First-principles data

With DFT-r2SCAN, we obtain for a sulfur substitutional on oxygen adjacent to a lutetium substitutional on hafnium in monoclinic HfO₂ (P2₁/c, monoclinic) (charge +3, on the O site with 3 Hf at 2.04 to 2.14 Å) a Bader effective charge of an individual O atom at a distance of 3.8 Å from the defect center of -1.35 e, a Bader effective charge of an individual O atom at a distance of 3.9 Å from the defect center of -1.29 e, a Bader effective charge of an individual O atom at a distance of 4.0 Å from the defect center of -1.33 e, a Bader effective charge of an individual O atom at a distance of 4.3 Å from the defect center of -1.33 e, a Bader effective charge of an individual Hf atom at a distance of 4.7 Å from the defect center of 2.67 e and a Bader effective charge of an individual O atom at a distance of 4.8 Å from the defect center of -1.33 e.